{"compound": "bare Ta(110)", "system": "surface Ta atom (bonded to 10 Ta, and to 2 F of the adsorbate; 0.1 Å above the adsorbate-free surface's top heavy atom; one of 3 alike) beside reacted SF6 (split into FS (on Ta) and 5 × F (on Ta)), coverage 0.81 per nm²", "method": "RPBE ΔSCF on r2SCAN+rVV10 geometries", "remark": "its lab check passed, but had no case like this; other products may be lower", "BE(Ta 4f7/2) relative to the Fermi edge with single-line experimental calibration [eV]": 22.34, "Ta 4f7/2 binding energy shift relative to the substrate peak [eV]": 0.77}
{"compound": "distorted cubic TaN(100) without adsorbates", "system": "surface Ta atom (bonded to 5 N, and to Co of the adsorbate; 0.6 Å below the adsorbate-free surface's top heavy atom; one of 2 alike) beside intact adsorbed CoCp2, coverage = 0.65/nm2", "method": "RPBE ΔSCF on r2SCAN+rVV10 geometries", "remark": "its lab check passed, but had no case like this; the thin slab distorts; the surface is metastable, as it has a lower form; partly dissociated, with a bond stretched by over 18%; the slab is probably too thin, so it may be 0.4 eV off; its calibration, in a metal, may not carry over", "BE(Ta 4f7/2) relative to the Fermi edge with single-line experimental calibration [eV]": 23.70}